- boron arsenide (F4̄3m), Si_B at the As core of the 30° Shockley partial dislocation, Burgers vector 1/6⟨112⟩, line along ⟨110⟩, glide plane (111), core structure: glide set, with its core atoms paired along the line, one defect per 13.5 Å of line: r2SCAN meta-GGA dNN(Si), bulk, q = +1 2.28 angstrom, net charge on the silicon atom from Löwdin population analysis, for the bulk defect with total charge +1 0.28 e